DFT results

NbNiRhIr [Pmmm] | DFT-r2SCAN | states at the Fermi level 0.38 per eV per atom
CaScOsO6 [P-31c] | DFT-r2SCAN | states at the Fermi level 0.33 per eV per atom